When boron trapped by the niobium vacancy in niobium nitride (Nb4N3) in I4/mmm (B–vacancy complex on the most favourable inequivalent Nb site, 5-fold Nb coordination, with vacancy formation, B drawn from B2H6 giving off H2, Nb reservoir the pure element) is calculated with RPBE on rescaled r2SCAN geometries (remark: not checked against measurements; a site further from the vacancy may bind it more), the solution energy without ZPE correction is 0.69 eV and the E_sol incl. r2SCAN ZPE is 0.37 eV.
When an O atom (neighbours Ga at 1.84 Å (which has 4 O), In at 2.16 Å (6 O), In at 2.18 Å (6 O), In at 2.52 Å (6 O)) in amorphous In-Ga oxide (In:Ga = 3:1) (defect-free, quenched sample 5, 1 eV broadening, energy scale calibrated to ZnO's measured peak) is calculated with LAK with a full core hole on r2SCAN geometries (remark: not checked against measurements; a learned potential made the glass), the O K-edge absorption intensity at the top of peak 1 of 3 (as a cross section) is 1.16 Mb, the maximum cross-section σ_max of O K-edge absorption peak 2 of 3 is 0.81 Mb and the peak absorption cross section σ_peak at the oxygen K edge (3rd peak out of 3) is 0.44 Mb.
We ran harmonic transition-state theory on rev-vdW-DF2 on the reaction Al(C2H5)F2* → AlF2* + C2H5* on Al-terminated NiAl(100) (remark: this method missed its lab check on barriers) and found that its log10(k_f/s⁻¹) at 200 °C is 7.2, its log10(k_f/s⁻¹) at 300 °C is 8.1, its log10(k_f/s⁻¹) at 400 °C is 8.8, its log10 of the reverse rate coefficient in s⁻¹ per surface site at 300 °C, for unit coverages of the reacting species is 8.0 and its log10 of the reactive uptake coefficient per gas-surface collision at T = 300 °C is 0.0.
When an O atom (bonded to 1 In and 2 Ga; 3.72 Å from the defect) (the lower in coupling of 2 such) at interstitial H (charge -1; as a hydroxyl; nearest metals In at 2.4 Å, Ga at 2.6 Å, In at 2.8 Å, Ga at 3.1 Å and Ga at 3.3 Å) in indium gallium oxide (amorphous, 1 In per 1 Ga) is calculated with DFT-r2SCAN (remark: such values missed their lab check; a learned potential made the glass; metals trap two of the electrons, and in HSE06 such forms are almost never as stable as charge +1), the ¹⁷O quadrupole coupling constant (C_Q) is 4.09 MHz and the EFG tensor asymmetry is 0.02.
We ran rev-vdW-DF2 on an ordered monolayer of the carboxylic acid C19H38O2 (R-COOH → RCOO* + H*, R = octadecyl, H* on a surface anion) on clean h-La2O3(0001) surface (molecules packed at 2.99 per nm², 2 to a cell) (remark: this kind of calculation missed its lab check; such tilts were far too large; includes a rearrangement of the surface) and found that its mean chain tilt from the substrate normal is 59.5 degrees.
We ran ωB97X-D3(BJ) on gaseous BMe3(thf) (name: trimethyl(tetrahydrofuran)boron) and found that its distance between the central B atom and a coordinating C atom is 1.608 Å, its B–O distance is 1.790 Å, its smallest ∠(C–B–C) is 114 degrees, its largest C–B–C bond angle is 116 degrees, its smallest ∠(C–B–O) is 102 degrees and its widest C–B–O angle is 104 degrees.
When the etch step *ZnF + HF(g) → *ZnF-F + H (on 1 S) (HF splitting its H-F bond; once the site has reacted with 1 HF) on adsorbate-free zinc-blende ZnS(110) surface (periodic surface cell, 1.22 nm² in area) is calculated with rev-vdW-DF2//r2SCAN+rVV10 (remark: not checked against measurements; a barrierless path may exist; a higher saddle may lie on the way; the saddle covers only a later part of the step), the ΔE‡ relative to the adsorbed state is 1.19 eV, the E_TS − E_separated reactants is 0.06 eV and the max_(i<j) (E_j − E_i) along the reaction path is 1.19 eV.
When an In atom (bonded to 6 O at 2.12 to 2.27 Å) in indium zinc oxide (amorphous, 2 In per 1 Zn) (pristine structure from quench run 5) is calculated with HSE06 on r2SCAN geometries (remark: such values missed their lab check, which had only other elements; a learned potential made the glass), the ¹¹⁵In NQCC (C_Q) is -155 MHz.
We ran CCSD(T)//ωB97X-D3(BJ) on the vapor-phase ligand metathesis of WH2(O)F2 with BH3 giving WH3(O)F and BH2F (remark: not checked against measurements) and found that its enthalpy change of the reaction at 298 K is -62.3 kJ/mol.
When cadmium on the silicon site in β-silicon nitride (charge -1, spin 1/2, about Cs symmetry, nucleus: Si with 4 N at 1.72 to 1.73 Å, 1.73 Å from the atom with the most spin, the lower in isotropic coupling's size of 2 such) is calculated with DFT-HSE06 (remark: the isotropic part lacks core polarization), the weakest principal silicon-29 hyperfine coupling is 27.3 MHz, the median-magnitude eigenvalue of A(²⁹Si) is 27.5 MHz and the silicon-29 hyperfine interaction along the principal axis of strongest coupling is 29.0 MHz.
When Ga at the Si site near the SiO2-on-Al0.25Ga0.75N polar-face interfaces (Al0.25Ga0.75N(000-1)/a-SiO2, N face, interface 2, 1.2 Å into a-SiO2, site coordinated by 1 N + 3 O) is calculated with TASK (remark: one site in one model; a metastable level in HSE06; includes a wider rearrangement of the stack; involves a charge at which the stack's own anions bond to each other; the same calculation in HSE06 missed its lab check), the thermodynamic charge transition level ε(+1/0) referenced to the Al0.25Ga0.75N valence band maximum is 1.22 eV.
When a surface Al atom (bonded to 3 O, and to Cl of the adsorbate; 0.3 Å above the adsorbate-free surface's top heavy atom) beside intact adsorbed WOCl4 on bare alpha-Al2O3 (0001) (coverage = 0.73/nm2) is calculated with PBEsol ΔSCF on r2SCAN+rVV10 geometries (remark: its lab check passed, but had no case like this; partly dissociated, with a bond stretched by over 18%; at best metastable, as a reacted form is lower; a bond of the surface opens), the Al 2p3/2 CLS relative to the substrate component is 0.22 eV.
When gaseous Ru(CO)2(tBu-dad)⁺ (doublet, cation of: dicarbonyl(1,4-di-tert-butyl-1,4-diazabutadiene)ruthenium) is calculated with ωB97X-D3(BJ), the Hirshfeld partial charge on ruthenium is 0.36 e, the Hirshfeld charge on each CO ligand is 0.01 e, the Hirshfeld charge on the 1,4-di-tert-butyl-1,4-diazabutadiene ligand is 0.61 e, the Hirshfeld ρ_s(Ru) is 0.99, the Hirshfeld spin population ρ_s of each carbonyl is 0.00 and the Hirshfeld spin population on the 1,4-di-tert-butyl-1,4-diazabutadiene ligand is 0.02.
We ran ωB97M-V/SMD//B3LYP-D4 on the second intermediate in the OH⁻-mediated aqueous cleavage of the Si-Si bond of the silicon model cluster Si(SiH3)2(OH)-SiH3 (6 further explicit waters, etchant at 1 mol/L, associative path; at this point: with the bond broken and a new group on the center) and found that its central Si atomic charge (IAO) is 1.03 e and its IAO partial charge of the leaving silicon atom is -0.24 e.
When N on O's site next to N on O's site in HfZrO4 in Pc (polar orthorhombic phase, Hf and Zr in alternate (001) planes, charge +3, spin 1/2, on the O site with 2 Hf and 1 Zr at a mean 2.11 Å and the O site with 2 Hf and 2 Zr at a mean 2.19 Å, about C1 symmetry, nucleus: O with 1 Hf at 2.01 Å and 2 Zr at 2.05 to 2.13 Å, 2.89 Å from the atom with the most spin) is calculated with DFT-HSE06, the principal component of A(¹⁷O) with the smallest absolute value is -3.82 MHz, the ¹⁷O principal hyperfine coupling constant (middle by magnitude) is -3.97 MHz, the ¹⁷O HFC principal value A_ii (greatest in magnitude) is -11.3 MHz and the core spin-polarisation contribution to A_iso(¹⁷O) is 1.77 MHz.
When an In atom (bonded to 6 O; 3.47 Å from the defect) at interstitial H (charge -1; as H on metal; nearest metals Ga at 1.6 Å, In at 2.0 Å, Zn at 3.0 Å, Ga at 3.1 Å and In at 3.5 Å) in amorphous In-Ga-Zn oxide (In:Ga:Zn = 2:3:1) is calculated with HSE06 on r2SCAN geometries (remark: such values missed their lab check, which had only other elements; a learned potential made the glass; usually not the lowest form at this charge; includes a lasting rearrangement of the glass), the ¹¹⁵In NQCC (C_Q) is 183 MHz.
We ran PBEsol on rescaled r2SCAN geometries on cleavage on the (101) plane of ZrSi2 in Cmcm (C49 structure, axes c < a < b, a cut that shares one atomic plane's atoms between the two sides, with Si outermost on one side and Zr and Si on the other) (remark: not checked against measurements; this cut was chosen for its relaxed work, and a flat one may break fewer bonds) and found that its ideal work of separation W_sep to create two unrelaxed surfaces is 4.24 J m⁻² and its peak cohesive stress in unrelaxed cleavage, approximated by the stress at r2SCAN's peak-stress opening is 27.2 GPa.
When an In atom (in Cl2In; bonded to 2 Cl, and to Ta of the surface) of reacted InCl3 (split into Cl2In (on Ta) and Cl (on Ta)) on TaN(100) (cubic, clean, distorted) (coverage = 0.65/nm2) is calculated with PBEsol ΔSCF on r2SCAN+rVV10 geometries (remark: its lab check passed, but had no case like this; the thin slab distorts; the surface is metastable, as it has a lower form; the slab is probably too thin, so it may be 0.4 eV off; its calibration, in a metal, may not carry over; other products may be lower), the binding energy of the In 3d5/2 photoemission line (zero at the Fermi level, calibrated using one measured line) is 444.29 eV.
When a C atom (in C6H18N3Sn; bonded to 3 H and N; one of 6 alike) of the adsorbed product of the step O-H* + Sn(NMe2)4 → O-Sn(NMe2)3* + HNMe2 on OH/H-terminated Ge(100)-(2×1) (one of each per dimer, all OH on the same side of the dimer row) (coverage = 0.78/nm2) is calculated with r2SCAN on r2SCAN+rVV10 geometries (remark: the product may have lower forms), the ground-state Bader charge of C is 0.36 e, the net Bader charge of the core-ionized carbon atom, core-hole charge included is -0.74 e, the core-hole-induced increase in the adsorbate's Bader electron count (overestimates CT) is 0.10 and the spread of initial-state C 1s binding-energy shifts over like sites (maximum minus minimum) is 0.53 eV.
We ran r2SCAN+rVV10 on one Cs atom on free-standing monolayer 1T-HfS2 with one S vacancy in the upper face (where it lands from below) (remark: this method missed its lab check) and found that its z coordinate relative to the sheet's mid-plane is -4.06 Å.
When a Zn atom (neighbours O at 1.85, 1.86 and 2.00 Å; nearest metal Zn at 2.87 Å; 4.52 Å from the defect) at an O vacancy holding one H (charge 0; as H on metal; the missing O was bonded to 1 Ga and 2 Zn; nearest metals Zn at 1.7 Å, Ga at 1.9 Å, Zn at 2.3 Å, Zn at 3.2 Å and Zn at 3.4 Å) in gallium zinc oxide (amorphous, 1 Ga per 2 Zn) is calculated with DFT-r2SCAN (remark: not checked against measurements; a learned potential made the glass; it may ionize in a larger cell; the isotropic part lacks core polarization; this form is never the stable one in HSE06), the zinc-67 isotropic hyperfine constant is 21.5 MHz, the ⁶⁷Zn HFC tensor principal value of least magnitude is 21.2 MHz, the ⁶⁷Zn hyperfine coupling A_yy (intermediate-magnitude principal value) is 21.3 MHz and the ⁶⁷Zn hyperfine coupling A_zz (largest-magnitude principal value) is 22.1 MHz.
When Nb on Ta's site next to a vacancy of Ta in Ta in Im-3m (in the lowest form on its migration path) is calculated with RPBE (remark: a rival form or path lies close; the same calculation in PBEsol missed its lab check), the relaxation volume is -8.3 Å3.
We ran rev-vdW-DF2 with spin-orbit coupling on a bilayer of SnSSe (Se-Sn-S from the bottom) on ZrSe2 in AbC BaC stacking (sites lettered from the bottom, anions in capitals, strained to a common lattice) (remark: not checked against measurements; rough, as the gap is nearly or fully closed) and found that its valence band maximum at the Γ point with respect to the top-surface vacuum level is -5.963 eV, its share of the VBM partial charge density in layer 1 from the bottom is 98 %, its share of the VBM partial charge density in layer 2 from the bottom is 2 %, its E_C(M) − E_vac,top is -5.815 eV, its layer 1 character of the conduction-band minimum (bottom layer = 1) is 72 % and its layer 2 character of the conduction-band minimum (bottom layer = 1) is 28 %.
When the aqueous-phase reaction of NH2O⁻ with SiH2F-SiH3 (Si cluster model) that breaks the Si-Si bond (with 3 extra explicit water molecules and 1 M etchant, via an associative route) is calculated with DLPNO-CCSD(T)/CBS//B3LYP-D4 plus ωB97M-V/SMD solvation (remark: this method missed its lab check), the Gibbs free energy of association of the separated reactants into the reactant complex at 25 °C is 24.9 kJ/mol, the relative free energy ΔG of the adduct IM1 at 25 °C (separated reactants taken as zero) is -18.5 kJ/mol, the G(TS2) − ΣG(isolated reactants) for the Si–O bond-forming step at 25 °C is 23.8 kJ/mol, the relative Gibbs energy of the adduct INT2 (25 °C, separated reactants as zero) is 14.0 kJ/mol, the TS3 Gibbs energy relative to the reactant asymptote, Si-Si bond rupture, 25 °C is 22.6 kJ/mol and the Gibbs free energy change ΔG from the free reactants to the 3rd intermediate (bond broken, central atom bearing a new group) at 25 °C is -21.7 kJ/mol.
When the recoil ejection of GeH2SiF3 from the surface of Si0.5Ge0.5(100)-(2×1):H surface (initially one H per dimer atom) with HF added at a coverage of 4.9 nm⁻² (center-of-mass impulse on GeH2SiF3 along the outward normal, with its Ge atom 1.66 Å below the highest atom and 1 Ge-Si bond to the substrate, cell area 1.22 nm², T = 0 K) is calculated with r2SCAN molecular dynamics (remark: not checked against measurements; may be off, as the trajectory didn't conserve energy well), the residual outward E_trans of escaped GeH2SiF3 (est., E_recoil = 4.507 eV) is 0.24 eV.
We ran LAK ΔSCF on r2SCAN geometries on an In atom (neighbours O at 2.10, 2.11, 2.20 and 2.21 Å; H at 1.83 Å; nearest metal Zn at 3.18 Å; 1.83 Å from the defect) at two interstitial H from a split H2 (charge 0; as one H on metal and a hydroxyl; the metals nearest to either H are In at 1.8 Å, Zn at 2.3 Å, Zn at 2.4 Å, In at 2.8 Å and In at 2.8 Å) in indium zinc oxide (amorphous, 5 In per 1 Zn) (remark: not checked against measurements; a learned potential made the glass) and found that its ΔE_B(In 3d) with respect to the pristine-film In average is -0.44 eV.
When H interface diffusion at the Rh(111) ∥ TaN(0001) CSL interface (WC-type TaN, N termination) (periodic interface cell with 16:13 surface cells, 13.9° between the lattices, TaN strain 1.5% × 1.5%) is calculated with DFT-r2SCAN (remark: this method missed its lab check; an idealized interface), the activation energy for diffusion along [-101] (including any defect formation energy) is 0.45 eV, the activation energy for diffusion along [1-21] (including any defect formation energy) is 0.45 eV, the activation energy difference relative to bulk diffusion, along the easiest direction is 0.07 eV and the Q_gb,min − Q_bulk + E_seg is -0.12 eV.
We ran ωB97M-V//r2SCAN+rVV10 on the reaction In* + 3 F* + 3 NH3(g) → In vacancy + In(NH2)3(g) + 3 HF(g) at a top In atom (originally bonded to 3 O and 3 F) on surface-fluorinated bixbyite In2O3(111) (F coverage: 3.4 atoms/nm²) (periodic surface cell, 1.78 nm² in area) (remark: r2SCAN+rVV10 missed its lab check on which materials etch) and found that its overall reaction energy, normalised to the number of atoms removed is 8.16 eV.
When (Li, Si)-codoped w-AlN with Li on 4.17% and Si on 8.33% of cation sites (zero pressure, single Al42Si4Li2N48 SQS realization, lowest switching path found with all atoms free to move independently, 48 f.u.) is calculated with DFT-PBEsol (remark: not checked against measurements), the energy barrier for polarization reversal is 83.0 meV per formula unit.
We ran DFT-HSE06 on oxygen vacancy in 1:2:1 amorphous In-Ga-Zn oxide (In:Ga:Zn cation ratio) (mean for 5 oxygen sites, each surrounded by 1 In, 1 Ga and 1 Zn) (remark: a learned potential made the glass; not checked against measurements; the RPA puts such levels lower in energy) and found that its (2+/0) CTL below the CBM is 0.28 eV, its +2/0 defect level depth below the conduction band edge (positive = below E_C), after any hop to a lower-energy site in each charge state is 0.04 eV and its E_c − E_t(+2/0), both charges kept at one site is 0.43 eV.
When an In atom (bonded to 6 O at 2.08 to 2.45 Å) in indium zinc oxide (amorphous, 1 In per 1 Zn) (pristine structure from quench run 5) is calculated with HSE06 on r2SCAN geometries (remark: such values missed their lab check, which had only other elements; a learned potential made the glass), the ¹¹⁵In NQCC (C_Q) is 164 MHz.
When diffusion of the interstitial F along the Σ11 (113)[1-10] symmetric tilt grain boundary in L12 Al3Sc is calculated with DFT-PBEsol (remark: not checked against measurements), the [1-10] migration barrier is 0.85 eV, the [33-2] migration barrier is 1.19 eV, the lowest activation energy for migration along the boundary minus that in the bulk is 0.34 eV and the migration barrier in the easiest direction minus the bulk's, plus the segregation energy is -0.81 eV.